Within r²SCAN, interstitial Li at the core of the 30° Shockley partial dislocation with Ga core atoms in cubic gallium(III) phosphide (GaP) (F$\bar{4}$3m) (Burgers vector 1/6⟨112⟩, line along ⟨110⟩, glide plane (111), core structure: glide set, with its core atoms paired along the line, one defect per 15.4 Å of line) is found to have a distance from Li to its nearest atom (in the bulk, charge +1) of 2.39 Å and a Löwdin charge of Li (in the bulk, charge +1) of 0.77 e.
Within r²SCAN, interstitial Li at the core of the 30° Shockley partial dislocation with P core atoms in cubic indium(III) phosphide (InP) (F$\bar{4}$3m) (Burgers vector 1/6⟨112⟩, line along ⟨110⟩, glide plane (111), core structure: glide set, with its core atoms paired along the line, one defect per 16.7 Å of line) is found to have a distance from Li to its nearest atom (at the core, charge +1) of 2.53 Å, a Löwdin charge of Li (at the core, charge +1) of 0.74 e, a distance of its best site from the core's centre (charge +1) of 5.8 Å and an excess Voronoi volume of its best site in the clean core (charge +1) of 1.7 %.